Calculated properties

| Formula | Case | Functional | Remark | Result |
|---|---|---|---|---|
| clean W(110) | reaction [C5H7O2]* + WF6 → F* + [C5H7O2]WF5* at a full inhibitor layer of acetylacetone (enol) (bound by Hacac → C5H7O2* + ½ H2; 2.7 per nm²), 1.48 nm² of surface per supercell | r2SCAN+rVV10 | not checked against measurements | transition-state energy referenced to the reactants at infinite separation 0.62 eV; reaction energy with the products still adsorbed, referenced to the separated reactants -0.16 eV |
| clean Ru(0001) | reaction Ru(tmm)(CO)3 → Ru(tmm)(CO)2* + CO* (Ru(tmm)(CO)3 = tricarbonyl(trimethylenemethane)ruthenium) at a full inhibitor layer of butyl(dimethylamino)dimethylsilane (bound by SiMe2(nBu)(NMe2) → SiC8H20N* + ½ H2; 1.9 per nm²), 1.57 nm² of surface per supercell | optB88-vdW//r2SCAN+rVV10 | not checked against measurements; the inhibitors move aside, over an unknown barrier; the top may be a constrained point on the way into the layer | transition-state energy referenced to the reactants at infinite separation -0.37 eV; ETS(inhibited) − ETS(uninhibited), each at its best site 2.78 eV |
| clean TiN(100) surface | reaction [C6H6N]* + SiH3(NSi2H6) → NSi2H6* + [C6H6N]SiH3* at a full inhibitor layer of aniline (bound by aniline → C6H6N* + ½ H2; 4.5 per nm²), less one molecule per cell,, 1.78 nm² of surface per supercell | r2SCAN+rVV10 | not checked against measurements; an unconfirmed saddle | transition-state energy referenced to the reactants at infinite separation 0.43 eV; barrier height measured from the adsorbed state 1.64 eV |
| clean Cu(111) | reaction [C4H9S]* + SiH(NMe2)3 → NMe2* + [C4H9S]SiH(NMe2)2 (SiH(NMe2)3 = tris(dimethylamino)silane) at a full inhibitor layer of butanethiol (bound by BuSH → C4H9S* + ½ H2; 6.1 per nm²), 1.48 nm² of surface per supercell | rev-vdW-DF2//r2SCAN+rVV10 | not checked against measurements; a surface atom is drawn up, over an unknown barrier; an inhibitor lifts off the surface, over an unknown barrier; from a constrained structure, not a true saddle | transition-state energy referenced to the reactants at infinite separation 4.46 eV; barrier height measured from the adsorbed state 4.86 eV |
| a-HfO2 with a surface OH coverage of 6.7 per nm² | reaction O-H* + HfCl4 → O-HfCl3* + HCl at a full inhibitor layer of hexafluoroacetylacetone (enol) (bound by Hhfac + OH* → C5HO2F6* + H2O; 2.5 per nm²), less one molecule per cell,, 1.19 nm² of surface per supercell | r2SCAN+rVV10 | not checked against measurements; one patch of a glass that a learned potential made; the reference layer relaxed to a lower form | transition-state energy referenced to the reactants at infinite separation -0.84 eV; barrier height measured from the adsorbed state 0.78 eV; ETS(inhibited) − ETS(uninhibited), each at its best site 0.81 eV; reaction energy with the products still adsorbed, referenced to the separated reactants -1.05 eV; ΔE, separated reactants → separated products -0.44 eV |
| clean a-Al2O3 surface | reaction Ru(tmm)(CO)3 → Ru(tmm)(CO)2* + CO (Ru(tmm)(CO)3 = tricarbonyl(trimethylenemethane)ruthenium), 1.11 nm² of surface per supercell | rev-vdW-DF2//r2SCAN+rVV10 | r2SCAN+rVV10 missed its lab check on barriers; one patch of a glass that a learned potential made | transition-state energy referenced to the reactants at infinite separation 0.20 eV |
| a-SiO2 with a surface OH coverage of 4.1 per nm² | reaction O-H* + HfCl4 → O-HfCl3* + HCl at a full inhibitor layer of (tert-butyl)(dimethylamino)dimethylsilane (bound by SiMe2(tBu)(NMe2) + H* → SiC6H15* + C2H7N; 2.1 per nm²), 1.45 nm² of surface per supercell | r2SCAN+rVV10 | not checked against measurements; one patch of a glass that a learned potential made; the slab has a lower form | transition-state energy referenced to the reactants at infinite separation 0.06 eV; barrier height measured from the adsorbed state 0.83 eV; ETS(inhibited) − ETS(uninhibited), each at its best site 0.79 eV; reaction energy with the products still adsorbed, referenced to the separated reactants -0.16 eV; ΔE, separated reactants → separated products 0.08 eV |
| clean (001) surface of C54-type TiSi2 | reaction Ru(EtCp)(dmpd) → Ru(EtCp)* + dmpd* (Ru(EtCp)(dmpd) = (2,4-dimethylpentadienyl)(ethylcyclopentadienyl)ruthenium), 1.57 nm² of surface per supercell | rev-vdW-DF2//r2SCAN+rVV10 | r2SCAN+rVV10 missed its lab check on barriers; a higher saddle may lie on the way; the saddle may be that of another motion; the slab has a lower form | transition-state energy referenced to the reactants at infinite separation -1.98 eV |
| hydroxylated monoclinic ZrO2(-111), with 4.5 bridging OH per nm² | reaction O-H* + MoO2(acac)2 → O-MoO(OH)(acac)2* (MoO2(acac)2 = bis(acetylacetonato)dioxomolybdenum), 1.33 nm² cell | r2SCAN+rVV10 | this method missed its lab check on barriers; crowded by its periodic images | transition-state energy referenced to the reactants at infinite separation -0.69 eV |